Formula; Symmetry; System; Theory; Result
ScZr4N4; I4/m, tetragonal; O(N) center, sublattice concentration 1/16; PBEsol; substitution energy -1.43 eV
Ag5Cu(110) surface; P4/mmm, tetragonal; 4.0 Å thin film; PET-OMat-S (machine-learned potential); surface energy per unit area 0.89 J m⁻²